DFT results

compound & space group & system & functional & work function Φ [eV] \\
\hline
Y3RhPd2InSn2 & Amm2 & (010) surface, 13.3 Å film & r²SCAN & 3.35 \\
TaRhP(001) surface & Pnma, no. 62 & 14.3 Å slab & r²SCAN & 4.38 \\